First-principles data

[r²SCAN+rVV10] hydroxyl-covered wurtzite-type ZnO(0001) with 5.6 bridged OH groups per nm², band of the bend of OH bonded to three Zn (mixed with the bend of OH bonded to Mo and Zn; the lower in wavenumber of 2 such; one mode per cell) at the reacting site after the step O-H* + MoO2Cl2 → O-MoO2Cl* + HCl, in-plane cell area of 1.1 nm² (remark: the slab has an unscreened polarization field; the product may have lower forms): contribution of the assigned motion to the band = 56 %
[DFT-HSE06] ZrSiO4 (space group I41/amd), vacancy of O, charge -1, spin 1/2, about Cs symmetry, nucleus: Si with 3 O at 1.68 to 1.69 Å, 3.25 Å from the atom with the most spin (remark: the isotropic part lacks core polarization): eigenvalue of A(²⁹Si) closest to zero = 45.9 MHz, ²⁹Si A-tensor principal component of second-largest magnitude = 50.9 MHz, silicon-29 hyperfine interaction along the principal axis of strongest coupling = 54.6 MHz
[DFT-PBEsol] Pca2₁ ZrO₂ with 12.5% Nb on cation sites and 6.25% N on anion sites, zero external stress, single Zr₂₈Nb₄O₆₀N₄ SQS cell, concerted ferroelectric switching via tetragonal geometry (remark: the same calculation in r2SCAN+rVV10 missed its lab check; the tetragonal structure is distorted; real films switch at far lower fields): intrinsic Ec from the steepest slope of the path (forward) = 10.0 MV/cm, intrinsic switching field from the maximum slope of the energy path, backward = 11.4 MV/cm
[B3LYP-D4/C-PCM] fourth intermediate in the aqueous cleavage of the Ge-O bond of GeCl3-OGeH3 (a cluster model of GeO2) by H2O2 (keeping its O-O bond), 3 further explicit waters, etchant at 1 mol/L, associative path; at this point: adduct: Ge(central)–O(leaving) bond length = 1.959 angstrom
[HSE06 on r²SCAN+rVV10 geometries] antipolar orthorhombic (Pbca) ZrO2 with Ca on 3.12% of the cation sites and compensating vacancies on 1.56% of the O sites, stress-free, one quasi-random Zr31CaO63 cell (remark: not checked against measurements): calculated energy gap (counting any defect levels) = 5.20 eV
[optB88-vdW//rev-vdW-DF2] reaction Ru(tmm)* + O* → Ru* + CH2C(CH2)CH2O* on Ru(10-11), tmm: trimethylenemethane (remark: the same calculation in rev-vdW-DF2 missed its lab check; the saddle is only one stage's, and another may be higher; DFT didn't follow the whole path): ΔE‡ from the separately adsorbed reactants = 2.05 eV
[rev-vdW-DF2 with HSE06 band edges] cubic strontium titanium oxide, Ga_Ti defect, Δμi = 0 for all elements, relative to the elemental phases (remark: not checked against measurements): ΔHf (EF = E_VBM + Eg/2) = 4.86 eV, preferred defect charge q with the electron chemical potential at mid-gap = -1 e
[TASK on r²SCAN geometries] W-substituted SnO₂ (P42/mnm, Sn-site dopant fraction x = 6.25%, N_W = 1.7×10²¹ cm⁻³), periodic charge-neutral doping, pristine r2SCAN lattice constants, SOC not included (remark: the same calculation in HSE06 missed its lab check; dopant states pin the Fermi level, so the carrier count is an estimate): Fermi level position above the VBM = 3.467 eV, optical band gap widening = 0.914 eV
[HSE06+rVV10 on r²SCAN+rVV10 geometries] one Na atom on free-standing monolayer h-BN with a single N vacancy (remark: not checked against measurements): penetration barrier from above, relative to the landing site = 4.75 eV, Ea for penetration of the sheet from below, from the landing site = 4.75 eV
[r²SCAN+rVV10] amorphous hydrogenated silicon nitride (SiN:H) with 20 atomic percent hydrogen (simulation cell Si₄₄N₆₂H₂₆), reaction Si-H + H2 → Si-H + H2 of one molecule with one Si-H bond, r(Si–H) = 1.49 Å, one bond selected for low ETS, attacked Si CN = 1 (H) + 3 (N), leaving H CN = 1 (Si) (remark: barely checked against measurements; the glass is a bond-switching model; other bonds change too; probably about 0.2 eV too low, to judge by coupled cluster on molecules): transition state energy ETS (referenced to the free gas and pristine glass) = 2.07 eV, transition-state energy above the molecule's lowest state beside the bond = 2.12 eV
[RPBE + transition-state theory with a kT/h prefactor] regular Ga-O bond near the interface of amorphous Al2O3 on β-Ga2O3(-201), 1.8 Å into the β-Ga2O3 from interface 1, total charge 0, reaction: Ga-O + H2 → Ga-H + H-O (remark: one path at one site in one model; an end point may not be fully relaxed; the reactants have a lower arrangement; not checked against measurements): log₁₀ of the forward reaction rate (s⁻¹) including zero-point energy at 125 °C = -1.5, log₁₀ of the forward reaction rate (s⁻¹) including zero-point energy at 400 °C = 4.6
[optB86b-vdW] an antiparallel bilayer of HfS2 on GaS in AbbA AcB stacking, sites lettered from the bottom, anions in capitals, strained to a common lattice (remark: not checked against measurements): Δφ (electrostatic potential in vacuum, above minus below) = -113.5 mV